{"compound": "monoclinic AsLiSSe", "space_group": "Pm", "method": "rev-vdW-DF2", "hole effective mass (harmonic mean over directions) [m0]": 0.328, "G_H [GPa]": 21.30, "Hill Young's modulus E_H [GPa]": 52.81, "VRH Poisson's ratio": 0.240, "polycrystalline longitudinal sound velocity [km/s]": 4.021}
{"compound": "tetragonal Mg₅Zr₃", "space_group": "I4/mmm", "method": "MS2", "D(E) averaged from about 0.2 eV below to about 0.2 eV above E_F [states/eV per atom]": 1.033}
{"compound": "tetragonal CuO₂Sb₂Y₂Zn", "space_group": "P4̄m2", "method": "DFT-r2SCAN", "mass density [g cm⁻³]": 6.349, "mean NN distance [Å]": 2.455, "a [Å]": 3.956, "cell parameter along the c axis [Å]": 9.732, "average Sb-site bond length (4 nearest neighbors) [Å]": 2.660}
{"compound": "trigonal C₂Ge₂Mn₃Mo", "space_group": "P3m1", "method": "DFT-HSE06", "remark": "doubtful: the cell isn't fully relaxed", "ΔE_f [eV per atom]": 0.14}
{"compound": "orthorhombic Nb₂Se₅", "space_group": "Fdd2", "method": "DFT-HSE06", "calculated band-gap energy [eV]": 0.00}
{"compound": "tetragonal GeNi₄Si", "space_group": "P4/mmm", "method": "MS-PBEl", "atomic volume [Å³ per atom]": 12.6}
{"compound": "cubic In₄MgO₈Zn", "space_group": "F4̄3m", "system": "-0.75% axial strain in the [111] direction", "method": "PET-OMAD-S (machine-learned potential)", "strain energy [meV atom⁻¹]": 0.402, "uniaxial tensile stress (negative in compression) [GPa]": -1.311}
{"compound": "tetragonal MgTe₂Zn", "space_group": "I4̄2d", "system": "-0.5% isotropic strain within the (110) plane", "method": "DFT-PBEsol", "atomic volume [Å³ per atom]": 30.4}